DFT results

Mg4Rh3Au (R-3m, No. 166) by r²SCAN -> reaction energy ΔE_r for decomposition yielding solid Mg 0.87 eV per Mg atom, mass of magnesium liberated in step 1 relative to initial sample mass 2.7 %
CaPdBi (Pnma) by r2SCAN, Reuss's bound at 300 K -> Reuss bulk modulus K_R at 300 K (r2SCAN) 59.3 GPa
Sr3Y4O9 (R32, No. 155) by HSE -> theoretical smallest direct gap 4.98 eV
BaAl4O7 (C2/c, No. 15), (1 1 0) surface plane by r²SCAN -> surface energy 1.42 J/m²